{"formula": "ordered In₀.₅Al₀.₅As", "sg": "R3m", "case": "(112̄0) face", "xc": "r2SCAN+rVV10", "ionization potential [eV]": 5.32}